isolated Re⁰–Au⁰ atom pair, lowest electronic state found, relative to the separated-atom limit | scalar-relativistic r²SCAN (remark: not checked against measurements; lacks spin-orbit coupling, which matters here) | interaction energy (1.1 Å apart): 197.1 eV | interaction energy (1.2 Å apart): 123.7 eV | interaction energy (1.3 Å apart): 78.20 eV | interaction energy (1.4 Å apart): 49.79 eV | interaction energy (1.5 Å apart): 31.69 eV | interaction energy (1.6 Å apart): 19.65 eV
clean anatase TiO2(101) surface, etch step ClF3(g) → ClF2 (on 1 O) + F (on 1 Ti) (ClF3 breaking its Cl-F bond), computational cell spanning 1.16 nm² in the surface plane | HSE06-D3(BJ)//r²SCAN+rVV10 | theoretical gap of the thin slab with its surface states (before the step): 4.04 eV | highest occupied level of the slab (before the step, relative to vacuum): -8.58 eV | lowest unoccupied level of the slab (before the step, relative to vacuum): -4.54 eV | theoretical gap of the thin slab with its surface states (with the products adsorbed): 4.01 eV
bare, unpassivated (110) NiAl, surface Ni atom (bonded to 6 Al and 4 Ni, and to Ti of the adsorbate; 0.1 Å below the adsorbate-free surface's top heavy atom) beside intact adsorbed TiBr4, areal coverage of 1.08 per square nanometer | PBEsol ΔSCF on r²SCAN+rVV10 geometries (remark: its lab check passed, but had no case like this) | core-level Ni 2p3/2 binding energy (from the Fermi level, calibrated to one measured line): 853.36 eV | core-level Ni 2p3/2 binding-energy shift (relative to the substrate's own line): 0.49 eV
ZrNiH in Cmcm, r2SCAN structure, axes a < c < b | DFT (PBEsol) | ballistic conductance per area (across the (111) plane): 0.847 ×10¹⁵ S/m²
Ta(NH)Cl5(ads) → TaCl5(ads) + NH(ads) on ε-TaN(10-11) (N termination) | harmonic transition-state theory on r²SCAN+rVV10//rev-vdW-DF2 (remark: the same calculation in rev-vdW-DF2 missed its lab check on barriers; further bonds break past the saddle) | log10 of the forward rate constant in s⁻¹ (200 °C): -5.1 | log10 of the forward rate constant in s⁻¹ (300 °C): -1.8 | log10 of the forward rate constant in s⁻¹ (400 °C): 0.5 | log10 of the backward rate constant in s⁻¹ (300 °C, per site at unit coverages): -14.1
InP (indium monophosphide), Hf_In, q = +1, n_def = 1 × 10²⁰ cm⁻³, no scattering by free carriers | PBEsol (partly with r²SCAN force constants) + T-matrix and Boltzmann transport (remark: the same calculation in r2SCAN missed its lab check on dopants that give free carriers; the defect's scattering is probably a little low) | lattice thermal conductivity at 300 K (with only the defect's force-constant change): 25.3 W/(m K)
gaseous GeF2, name: difluorogermylene | ωB97M-V//ωB97X-D3(BJ) | Ge 4s share of the orbital emptied by vertical ionization: 42 % | F 2p share of the orbital emptied by vertical ionization: 39 % | Ge 4p share of the orbital emptied by vertical ionization: 15 % | root-mean-square radius of the orbital emptied by vertical ionization: 1.6 Å
pristine (100) surface of TiN, tricarbonyl(trimethylenemethane)ruthenium adsorbed on a full inhibitor layer of pivalic acid (bound by tBuCOOH → C5H9O2* + ½ H2; 3.9 per nm²), less one molecule per cell,, cell footprint 1.78 nm² | r²SCAN+rVV10 | shortest distance from the molecule's H to an inhibitor's H: 2.16 Å | height of the precursor's Ru above the undisturbed layer's top heavy atom: 2.4 Å | net Bader charge of the adsorbed molecule: -0.02 e